Calculated properties

We ran mBEEF on rhombohedral ScKSe2(11-20) (R3m, No. 160) (9.8 Å thick layer) and found that its ionization energy is 4.68 eV.

When tetragonal Pd2Ta(001) (I4/mmm, No. 139) (8.4 Å thick layer) is calculated with HSEsol, the calculated band gap is 0.00 eV.

We ran HSEsol on orthorhombic ordered Hf0.5Ti0.5W7 (Cmmm, No. 65) and found that its density of states within about 0.4 eV of the Fermi level is 0.389 states/eV per atom.

When cubic Fe7Ti (Im-3m, No. 229) is calculated with mBEEF (remark: doubtful), the density of states within about 0.4 eV of the Fermi level is 0.875 states/eV per atom, the spin polarisation near the Fermi level is -46.76 % and the largest spin moment on one atom is 2.554 μB.

We ran DFT-PBEsol on a neutral Ti-on-Al antisite in Ti2FePt2CuAl2 (P-4m2) (32-atom cell, from the pure elements) and found that its formation energy is 0.88 eV.

We ran DFT-PBEsol on monoclinic Mo3Ta3C5N (P2, No. 3) and found that its formation energy is -0.39 eV per atom.

We ran SCAN+rVV10 on orthorhombic lead dioxide(001) (Pnnm, No. 58) (8.5 Å thick layer) and found that its ionization energy is 6.90 eV.

When a neutral Mo vacancy (site 4 of 5) in tetragonal Mo5WTa (I4mm, No. 107) (35-atom cell, μi = μi(pure element)) is calculated with DFT-r2SCAN, the formation energy is 3.95 eV.

We ran DFT-r2SCAN on a neutral Mg vacancy (site 1 of 2) in SrMg4La5 (P4/mmm) (40-atom cell) and found that its density of states within about 0.4 eV of the Fermi level is 1.179 states/eV per atom.

We ran DFT-HSE06 on a neutral Ru vacancy (next to 9 Al, 1 Ni and 4 Ru) in Ru2NiAgAl6 (Amm2) (30-atom cell, from the pure elements) (remark: doubtful: it includes the strain energy of another functional's geometry) and found that its formation energy is 2.65 eV.

We ran DFT-PBEsol on orthorhombic Cu5Ge (Cmmm, No. 65) (remark: without LO-TO splitting) and found that its highest zone-center phonon is 237 cm⁻¹.

We ran HSEsol on HfCoSi2 (Cmcm) and found that its calculated band gap is 0.00 eV.